Computed values

ωB97M-V/SMD//B3LYP-D4 with no outer waters and a literature proton hydration energy gives the aqueous half-reaction [Co(NH3)(H2O)5]³⁺ + e⁻ ⇌ [Co(NH3)(H2O)5]²⁺ (remark: this method missed its lab check; the method's mean absolute error on like measurements is 0.49 V) an E° vs SHE of 2.48 V.

ωB97M-V/SMD//B3LYP-D4 with no outer waters predicts that the aqueous half-reaction [Cu(OH)(H2O)5]⁺ + H⁺ + e⁻ ⇌ [Cu(H2O)4]⁺ + 2 H2O (remark: this method missed its lab check; the method's mean absolute error on like measurements is 0.49 V) has an E° vs SHE of 0.93 V.

ωB97M-V/SMD//B3LYP-D4 with no outer waters and a literature proton hydration energy predicts that the aqueous half-reaction [Cu(CH2N5)2(H2O)3] + e⁻ ⇌ [Cu(CH2N5)2]⁻ + 3 H2O (ligand, in any protonation state: 5-aminotetrazolate) (remark: this method missed its lab check; the method's mean absolute error on like measurements is 0.49 V) has an E° vs SHE of 0.83 V.

ωB97M-V/SMD//B3LYP-D4 with no outer waters and a literature proton hydration energy predicts that the aqueous half-reaction [Ir(NH3)(H2O)5]⁴⁺ + e⁻ ⇌ [Ir(NH3)(H2O)5]³⁺ (remark: this method missed its lab check; the method's mean absolute error on like measurements is 0.49 V) has an E° vs SHE of 3.31 V.

ωB97M-V/SMD//B3LYP-D4 with 12 explicit outer waters gives the aqueous half-reaction [V(OH)2(H2O)4]⁺ + H⁺ + e⁻ ⇌ [V(OH)(H2O)5]⁺ (remark: the method's mean absolute error on like measurements is 0.19 V) an E° vs SHE of -0.25 V.

ωB97M-V/C-PCM//B3LYP-D4 with no outer waters and a literature proton hydration energy gives the aqueous half-reaction [Cr(H2O)6]³⁺ + e⁻ ⇌ [Cr(H2O)6]²⁺ (remark: the same calculation in ωB97M-V/SMD missed its lab check) an E° vs SHE of 1.20 V.

r2SCAN-D4/SMD//B3LYP-D4 with 12 explicit outer waters gives the aqueous half-reaction [MnF2(H2O)4]⁺ + e⁻ ⇌ [MnF2(H2O)4] (remark: the method's mean absolute error on like measurements is 0.30 V) an E° vs SHE of 0.51 V.

ωB97M-V/SMD//B3LYP-D4 with 12 explicit outer waters gives the aqueous half-reaction [MoO2(H2O)4]²⁺ + e⁻ ⇌ [MoO(OH)2(H2O)3]⁺ (remark: the method's mean absolute error on like measurements is 0.19 V) an E° vs SHE of 0.54 V.